At the SCAN level, a Co_Ru center in orthorhombic ruthenium diboride (1 out of 8) (remark: doubtful: it includes the strain energy of another functional's geometry) shows a substitution energy of 0.99 eV.